Y7Sc7Te2Se12 (space group P1, No. 1) (short dopant–dopant distance) was studied in DFT (r2SCAN), where its minimum distance between the two tellurium atoms equals 3.694 Å.
Within hybrid DFT (HSE06), K2Cu4Nb2TeSe7 (space group P1, No. 1) (pair in the middle configuration) is found to have a minimum distance between the two tellurium atoms of 5.024 Å.